Computed values

When CePtBi (space group F4̄3m) is calculated with r²SCAN, the maximum atomic magnetic moment μ_max is 0.93 μB, the net magnetization is 0.00 T and the energy of the lowest non-ferromagnetic order relative to the ferromagnetic state is -1 meV per magnetic atom.

When Ba2MoO4 (space group I4/mmm) is calculated with r²SCAN+rVV10, the maximum atomic magnetic moment μ_max is 0.89 μB, the net magnetization is 0.00 T, the unsigned degree of spin polarisation at EF is 0.00 % and the energy of the lowest non-ferromagnetic order relative to the ferromagnetic state is -61 meV per magnetic atom.

When Li₄Mn₃Ti₂O₁₀ (space group P1̄) is calculated with r²SCAN+U, the maximum atomic magnetic moment μ_max is 4.14 μB, the net magnetization is 0.00 T and the energy of the lowest non-ferromagnetic order relative to the ferromagnetic state is -25 meV per magnetic atom.

When Co₂MnSb (space group P4/mmm) is calculated with r²SCAN, the maximum atomic magnetic moment μ_max is 3.62 μB, the net magnetization is 1.29 T, the unsigned degree of spin polarisation at EF is 100 % and the energy of the lowest non-ferromagnetic order relative to the ferromagnetic state is 92 meV per magnetic atom.

When Tl₂Ni₃F₈ (space group R3̄m) is calculated with r²SCAN+U (remark: the magnetic order is undecided), the maximum atomic magnetic moment μ_max is 1.75 μB, the net magnetization is 0.33 T and the energy of the lowest non-ferromagnetic order relative to the ferromagnetic state is 0.0 meV per magnetic atom.

We ran r²SCAN on NdNiB5O10 (space group P21/c) (remark: 4f moments left out; the magnetic order is undecided) and found that its maximum atomic magnetic moment μ_max is 1.68 μB, its net magnetization is 0.15 T and its energy of the lowest non-ferromagnetic order relative to the ferromagnetic state is 0.0 meV per magnetic atom.

We ran HSE on Ba₄Mo₃O₁₀ (space group I4/mmm) (remark: the magnetic order is undecided) and found that its maximum atomic magnetic moment μ_max is 0.96 μB, its net magnetization is 0.00 T and its energy of the lowest non-ferromagnetic order relative to the ferromagnetic state is -243 meV per magnetic atom.

When LiCePd₂As₂ (space group P3̄m1) is calculated with r²SCAN, the maximum atomic magnetic moment μ_max is 0.87 μB, the net magnetization is 0.00 T, the unsigned degree of spin polarisation at EF is 0.00 % and the energy of the lowest non-ferromagnetic order relative to the ferromagnetic state is -7 meV per magnetic atom.